Calculated properties

According to r2SCAN meta-GGA, KLa2NbO6 in C2/m, #12 has a √⟨u²⟩ per Cartesian component for K at 0 K of 0.058 Å, a √⟨u²⟩ per Cartesian component for La at 0 K of 0.032 Å, a √⟨u²⟩ per Cartesian component for Nb at 0 K of 0.033 Å and a √⟨u²⟩ per Cartesian component for O at 0 K of 0.059 Å.
At the r2SCAN meta-GGA level, ZnInAlS4 in I-4 shows a √⟨u²⟩ per Cartesian component for Zn at 0 K of 0.049 Å, a √⟨u²⟩ per Cartesian component for In at 0 K of 0.041 Å, a √⟨u²⟩ per Cartesian component for Al at 0 K of 0.052 Å and a √⟨u²⟩ per Cartesian component for S at 0 K of 0.053 Å.